- MnSn<sub>2</sub>O<sub>2</sub>Cl<sub>2</sub> in C2/m, two-dimensional structure, 2-layer stack: r²SCAN (remark: not the ground state) electron affinity χ 3.43 eV
- AgGaP<sub>2</sub>Se<sub>6</sub> in P-31c, two-dimensional structure, 1L: rev-vdW-DF2 electron affinity χ 4.68 eV
- ordered CdS<sub>0.8</sub>Se<sub>0.2</sub> (100) surface in I-4, 4.6 Å thick: r²SCAN+rVV10 electron affinity χ 4.57 eV
- Li2RbF3 in #139, (100) facet, 3.8 Å thick layer: HSE electron affinity χ 0.87 eV
- YAgS<sub>2</sub> (001) surface in C2/m, 12.2 Å thick: r²SCAN+D3(BJ)-ATM+SOC electron affinity χ 4.27 eV
- ordered GaAs<sub>0.4</sub>Sb<sub>0.6</sub> (100) surface in I-4m2, 6.3 Å thick: r²SCAN+rVV10 electron affinity χ 4.69 eV
- ditin trioxide in C2/m, two-dimensional structure, 2-layer stack: HSE06+D3(BJ) electron affinity χ 3.18 eV
- zirconium diphosphate (001) surface in Pnnm, 10.9 Å thick: GGA-PBEsol electron affinity χ 5.21 eV
- MgZnS2 in Pnma, (010) surface, 3.7 Å film: LDA (remark: doubtful: the cells may differ in a second way, such as a distortion that only some of them made, so their differences needn't come from the stated change) electron affinity χ 3.36 eV
- scandium tribromide, Te on the Br site in a sheet, 1 of 24 replaced: r²SCAN electron affinity χ 5.52 eV
- CsRbPdSe2 in Imm2, (100) surface, 15.3 Å film: HISS electron affinity χ 2.12 eV
- SrSnS3 in R-3, (11-20) surface, 13.6 Å film: r²SCAN+rVV10 electron affinity χ 4.38 eV
- NaCdAs in Pnma, (001) surface, 4.0 Å film: r²SCAN electron affinity χ 2.37 eV
- CdZn4Se2Te3 in Cm, (010) surface, 8.5 Å film: r²SCAN electron affinity χ 3.51 eV
- BiSb<sub>2</sub>GaTe<sub>6</sub> in Cm, two-dimensional structure, 1L: HSE06+D3 electron affinity χ 4.28 eV
- ordered In<sub>0.6</sub>Ga<sub>0.4</sub>As<sub>0.2</sub>Sb<sub>0.8</sub> (100) surface in Imm2, 4.4 Å thick: GGA-PBEsol electron affinity χ 4.00 eV
- CaMgF<sub>4</sub> (110) surface in C2/c, 9.6 Å thick: GGA-PBEsol electron affinity χ 1.08 eV
- bismuth oxyselenide (100) surface in C2/c, 12.4 Å thick: BEEF-vdW electron affinity χ 3.08 eV
- CaZnAsCl in R-3m, two-dimensional structure, 2-layer stack: HSE06+D3 electron affinity χ 3.47 eV
- Pt2PdSe6 in P-31m, sheet, 1 layer: r²SCAN+D3(BJ) electron affinity χ 4.61 eV
- ordered W<sub>0.5</sub>Mo<sub>0.5</sub>S<sub>2</sub> in Cm, two-dimensional structure, 1L: MVS electron affinity χ 4.35 eV
- ordered Ga<sub>0.25</sub>Al<sub>0.75</sub>As<sub>0.25</sub>Sb<sub>0.75</sub> (11-20) surface in P3m1, 8.5 Å thick: HSE electron affinity χ 3.62 eV
- RbCl<sub>2</sub>F (110) surface in P4/mmm, 14.0 Å thick: GGA-PBEsol electron affinity χ 3.83 eV
- CuAsO<sub>4</sub> (110) surface in I4<sub>1</sub>md, 4.5 Å thick: r²SCAN electron affinity χ 7.42 eV
- ordered Hg<sub>0.6</sub>Zn<sub>0.4</sub>Te (100) surface in Imm2, 8.9 Å thick: GGA-PBEsol electron affinity χ 4.02 eV
- AsS2, sheet: vdW-DF2 electron affinity χ 4.07 eV
- Zn<sub>2</sub>PAt (110) surface in I-42d, 4.2 Å thick: mBEEF electron affinity χ 3.44 eV
- KTlSe2 in I4/mcm, (101) surface, 13.2 Å film: TASK electron affinity χ 3.24 eV
- ordered Cd<sub>0.6</sub>Zn<sub>0.4</sub>Te (010) surface in Cm, 4.5 Å thick: HSE electron affinity χ 3.00 eV
- Sn<sub>4</sub>OF<sub>6</sub> (001) surface in P2<sub>1</sub>2<sub>1</sub>2<sub>1</sub>, 8.0 Å thick: HISS+SOC electron affinity χ 1.81 eV
- Y<sub>2</sub>CI<sub>2</sub> in P-3m1, two-dimensional structure, 2-layer stack: r²SCAN+rVV10 electron affinity χ 4.55 eV
- Cd<sub>2</sub>HgS<sub>2</sub>Te (100) surface in I-4m2, 8.6 Å thick: r²SCAN electron affinity χ 4.39 eV